formula	space group	system	method	remark	result	experiment
La6MoO12	R-3	+1.5% biaxial strain in the (10-10) plane, other dimensions held	r2SCAN meta-GGA	-	average nearest-neighbour interatomic distance 2.203 angstrom; shortest bond length from La to its first coordination sphere 2.338 angstrom; d$_{max}$ from La to its first coordination shell 2.847 angstrom	-
SrCu$_{2}$SiSe$_{4}$	I$\bar{4}$2m, #121	keeping the CaCu$_{2}$SiSe$_{4}$ lattice	HISS	-	calculated electronic band gap 2.90 eV	-
V$_{2}$MoFe	Fm$\bar{3}$m, #225	-	HSE06 hybrid DFT	without LO-TO splitting	highest phonon wavenumber at q = 0 (without LO–TO splitting) 288 cm-1	-
ordered Mg$_{0.5}$Zn$_{0.25}$Cd$_{0.25}$O	I$\bar{4}$, #82	-	HSE06+BSE	-	n(589 nm) with excitonic effects 2.086	-
brookite TiO2	Pbca	+4.5% shear strain between [100] and [001]	rigid-ion Morse (force field)	-	ΔE vs. the undeformed cell 7.908 meV per atom; shear stress σ$_{s}$ 5.191 GPa	-
zinc-blende GaN	F$\bar{4}$3m, #216	-	RS-DDH	-	calculated electronic band gap 3.06 eV	band gap 3.3 eV (zincblende, 0 K, direct)
ScHfIrCu	F-43m	-	BLYP+SOC	-	mean atomic volume 17.9 Å^3/atom	-
Zr$_{5}$Mo$_{2}$	I4/mmm, #139	-	optB86b-vdW	-	mean atomic volume 20.1 Å^3/atom	-
NbZn	P4/mmm, #123	-	DFT (PBEsol)	-	formation energy from the elements -0.09 eV/atom	-
Ge$_{3}$C	P3m1, #156	-	HSE06 hybrid DFT	doubtful: it includes the strain energy of another functional's geometry	formation energy from the elements 0.61 eV/atom	-
LaZrNi$_{2}$Ge$_{2}$	P$\bar{3}$m1, #164	-	SevenNet-0 (machine-learned potential)	without LO-TO splitting	highest phonon wavenumber at q = 0 (without LO–TO splitting) 206 cm-1	-
RbNaS	P4/nmm, #129	keeping the CsNaS lattice	HSE06 hybrid DFT	-	average nearest-neighbour interatomic distance 3.109 angstrom; average Rb-site bond length (9 nearest neighbors) 3.612 angstrom	-